Simulation summary

[r2SCAN] VAuO₄ [C2/c, monoclinic]: bulk modulus B = 77 GPa
[r2SCAN] Al₁₂In₄Mg₁₃ [I4̄3m, cubic]: bulk modulus B = 55 GPa
[r2SCAN] WTa [Cmmm, orthorhombic]: bulk modulus B = 256 GPa
[r²SCAN+rVV10] Nb₂SnS₆ [P3̄m1, trigonal]: bulk modulus B = 46 GPa
[r²SCAN+rVV10] GeSeS [P2₁/c, monoclinic]: bulk modulus B = 18 GPa
[r2SCAN] NiSr₄Ba [C2/c, monoclinic]: bulk modulus B = 12 GPa
[r2SCAN] Zr₃Sc₅ [Amm2, orthorhombic]: bulk modulus B = 70 GPa
[r2SCAN] Al₅Cu₂Ni₃ [R3̄m, rhombohedral]: bulk modulus B = 162 GPa
[r2SCAN] Re₂O₇ [P2₁/c, monoclinic]: bulk modulus B = 15 GPa
[r2SCAN] BiLiO₃ [R3c, rhombohedral]: bulk modulus B = 105 GPa
[r2SCAN] CdMgAgTlSe₄ [Pc, monoclinic]: bulk modulus B = 48 GPa
[r²SCAN+rVV10] YLa₂O₃ [P3̄m1, trigonal]: bulk modulus B = 140 GPa